| compound | space group | system | theory | remark | result |
|---|---|---|---|---|---|
| Ga1 Ni1 Pt1 Ru1 | #216 | at the lattice parameters of RuNiPtAl | WC | - | mean density of states in a window of roughly ±0.2 eV centred on E_F 1.441 states/eV per atom; ⟨v_F⟩ 1.676 10⁵ m/s; max. atomic spin moment m_s 0.000 μ_B |
| Mn2Pt3 | I4/mmm | - | MACE-MPA-0 (machine-learned potential) | not the ground state | lowest zone-centre optic mode frequency (negative when imaginary) 67.07 cm⁻¹ |